1. Pt3Zn2 in R-3m, #166: BEEF-vdW (remark: doubtful: it includes the strain energy of another functional's geometry) formation energy -0.34 eV per atom